DFT results

compound & symmetry & case & functional & remark & result \\
\hline
Ta$_2$Co$_2$Al & P4/mbm, #127 & - & OFR2 & - & DOS within ~0.2 eV of E$_F$ 0.606 states/eV per atom \\
BaMn$_2$Bi$_2$ & I4/mmm, #139 & (101) facet, 8.6 Å slab & HSEsol & not the ground state & DOS within ~0.2 eV of E$_F$ 0.212 states/eV per atom; spin polarization around the Fermi energy -16.37 %; largest local spin magnetic moment μ$_{spin}$ 4.452 Bohr magnetons \\
CoCu$_5$Al & I4mm, #107 & (100) facet, 6.5 Å slab & GGA-PBEsol & - & DOS within ~0.2 eV of E$_F$ 0.638 states/eV per atom; spin polarization around the Fermi energy -44.37 %; largest local spin magnetic moment μ$_{spin}$ 1.806 Bohr magnetons \\
VSe2 & P63/mmc & sheet, 1 layer & r2SCAN+D3(BJ) & - & DOS within ~0.2 eV of E$_F$ 0.487 states/eV per atom; spin polarization around the Fermi energy 84.25 %; largest local spin magnetic moment μ$_{spin}$ 1.314 Bohr magnetons \\
TaSiC$_2$ & Cm, #8 & (010) facet, 8.1 Å slab & r2SCAN+SOC & - & DOS within ~0.2 eV of E$_F$ 0.368 states/eV per atom \\
NiCu$_2$Al & R3m, #160 & (11-20) facet, 6.5 Å slab & LDA & - & DOS within ~0.2 eV of E$_F$ 0.585 states/eV per atom \\
Sc$_3$Ir$_2$Cu & Cmmm, #65 & - & vdW-DF3-opt2 & - & DOS within ~0.2 eV of E$_F$ 0.541 states/eV per atom \\
Ta$_2$BSe$_2$ & R-3m, #166 & 2D slab, 3L & HSE06+D3(BJ) & - & DOS within ~0.2 eV of E$_F$ 0.256 states/eV per atom \\
Nb$_4$VIr$_5$ & P4/mmm, #123 & (110) facet, 6.0 Å slab & rev-vdW-DF2 & - & DOS within ~0.2 eV of E$_F$ 0.996 states/eV per atom \\
RhCu$_4$Al$_5$ & - & slab cut parallel to the (110) plane, approximately 9 Å thick, {310} in cubic notation, with nickel replacing the outermost copper & AM05 & - & DOS within ~0.2 eV of E$_F$ 0.455 states/eV per atom \\
Fe$_2$Co & I4/mmm, #139 & - & LDA+SOC & - & DOS within ~0.2 eV of E$_F$ 0.685 states/eV per atom; largest local spin magnetic moment μ$_{spin}$ 2.549 Bohr magnetons; maximum magnitude of the site-projected orbital moment 0.076 Bohr magnetons \\
ThCr2Si2-type SrRh$_2$As$_2$ & - & (100) facet, 6.0 Å slab & r2SCAN+SOC & - & DOS within ~0.2 eV of E$_F$ 0.655 states/eV per atom \\
NbIr$_5$Ga$_4$ & P4/mmm, #123 & (110) facet, 4.2 Å slab & HSE06 & - & DOS within ~0.2 eV of E$_F$ 0.442 states/eV per atom \\
half-Heusler ZrRuSb & - & (110) facet, 11.1 Å slab & HSE06 & - & DOS within ~0.2 eV of E$_F$ 0.582 states/eV per atom \\
CrAl$_3$ & - & slab cut parallel to the (0001) plane, ≈9 Å thick, Al → Zn substitution at the outermost Al sites & HSE06 & - & DOS within ~0.2 eV of E$_F$ 0.307 states/eV per atom; spin polarization around the Fermi energy -1.56 %; largest local spin magnetic moment μ$_{spin}$ 3.995 Bohr magnetons \\
BaGeAs & - & slab cut parallel to the (11-20) plane, with a thickness of about 9 Å & MS1 & - & DOS within ~0.2 eV of E$_F$ 0.372 states/eV per atom \\
La$_6$GaSn$_2$ & P-62m, #189 & (10-10) facet, 14.1 Å slab & r²SCAN & - & DOS within ~0.2 eV of E$_F$ 1.234 states/eV per atom \\
Ti$_3$GeC & Cmcm, #63 & (110) facet, 12.1 Å slab & r2SCAN+SOC & - & DOS within ~0.2 eV of E$_F$ 0.731 states/eV per atom \\
Ta$_3$Mo & I4/mmm, #139 & - & HSE06 & - & DOS within ~0.2 eV of E$_F$ 0.845 states/eV per atom \\
Ir$_4$Rh$_3$ & I4/mmm, #139 & (001) facet, 13.3 Å slab & r²SCAN & - & DOS within ~0.2 eV of E$_F$ 1.048 states/eV per atom \\
Hf$_2$ZrIn$_3$ & - & slab cut parallel to the (010) plane, t$_{film}$ ≈ 13 Å, surface ∥ parent {110}_tet & r²SCAN & - & DOS within ~0.2 eV of E$_F$ 0.620 states/eV per atom \\
Ca2Ni2Zn & Immm & (100) surface, 8.2 Å film & GGA-PBEsol & - & DOS within ~0.2 eV of E$_F$ 0.563 states/eV per atom \\
Y$_2$Pt$_6$Si & C2/m, #12 & (110) facet, 9.5 Å slab & HSE06 & - & DOS within ~0.2 eV of E$_F$ 0.365 states/eV per atom \\
Mg2LaAu4Zn & R-3m & (11-20) surface, 9.0 Å film & HSE06 & - & DOS within ~0.2 eV of E$_F$ 0.477 states/eV per atom \\
Ti6WIr5 & Cmmm & (010) surface, 19.3 Å film & r2SCAN+D3(BJ)-ATM+SOC & - & DOS within ~0.2 eV of E$_F$ 0.569 states/eV per atom \\
ZrMn$_2$B$_2$ & I4/mmm, #139 & - & HSE06 & - & DOS within ~0.2 eV of E$_F$ 0.339 states/eV per atom; spin polarization around the Fermi energy -12.19 %; largest local spin magnetic moment μ$_{spin}$ 3.027 Bohr magnetons \\
Pd5Au4Ag2 & P-1 & (010) surface, 14.5 Å film & GGA-PBEsol & - & DOS within ~0.2 eV of E$_F$ 0.667 states/eV per atom \\
PtAg & - & (110) film, about 8 Å thick ({100} on the underlying cubic axes), with Cu for the outermost Ag & GGA-PBEsol & - & DOS within ~0.2 eV of E$_F$ 0.782 states/eV per atom \\
Zr$_2$Co$_2$Sn & Cmmm, #65 & (100) facet, 3.9 Å slab & GGA-PBEsol & - & DOS within ~0.2 eV of E$_F$ 1.015 states/eV per atom \\
Nb$_2$CuC MAX phase & - & (11-20) facet, 7.8 Å slab & r²SCAN & - & DOS within ~0.2 eV of E$_F$ 0.673 states/eV per atom \\
Zr$_2$NbCN$_2$ & I4/mmm, #139 & - & HSE06 & - & DOS within ~0.2 eV of E$_F$ 0.255 states/eV per atom \\
ZrPd3 & I4/mmm & (100) surface, 5.9 Å film & r2SCAN+rVV10 & - & DOS within ~0.2 eV of E$_F$ 0.684 states/eV per atom \\